Simulation summary

rev-vdW-DF2 gives tetragonal AlGaO4S2Y2 [I4mm, tetragonal] an enthalpy of formation of -2.75 eV atom⁻¹. DFT-PBEsol gives L12 HfIr3 an enthalpy of formation of -0.77 eV atom⁻¹. OFR2 gives trigonal Al2C2Ti3V [P3m1, trigonal] an enthalpy of formation of -0.75 eV atom⁻¹. DFT-PBEsol predicts that monoclinic Al2As4Ba2Mg [C2/m, monoclinic] has an enthalpy of formation of -0.83 eV atom⁻¹. PET-OMat-S (machine-learned potential) gives orthorhombic Co6NbSn3Zr2 [Immm, orthorhombic] an enthalpy of formation of -0.31 eV atom⁻¹. DFT (r2SCAN) gives TiRhPtAl [I-4m2] an enthalpy of formation of -1.08 eV atom⁻¹. MACE-MPA-0 (machine-learned potential) gives monoclinic AgAuBa2O4 [C2/m, monoclinic] an enthalpy of formation of -1.51 eV atom⁻¹. DFT (LDA) predicts that AgInSb [Fmmm] (remark: doubtful: it includes the strain energy of another functional's geometry) has an enthalpy of formation of 0.05 eV atom⁻¹. hybrid DFT (HSE06) predicts that CsCl-type AuZn has an enthalpy of formation of -0.25 eV atom⁻¹. In experiments on it, the formation enthalpy is -46.1 kJ/mol (298 K). DFT-PBEsol predicts that Cs2Li2SeTe [P4mm] has an enthalpy of formation of -1.13 eV atom⁻¹. BEEF-vdW gives tetragonal AuBa2Sr [P4/mmm, tetragonal] an enthalpy of formation of -0.40 eV atom⁻¹. OFR2 gives tetragonal Cu3TaTi4 [P4/mmm, tetragonal] (remark: doubtful: it includes the strain energy of another functional's geometry) an enthalpy of formation of -0.02 eV atom⁻¹.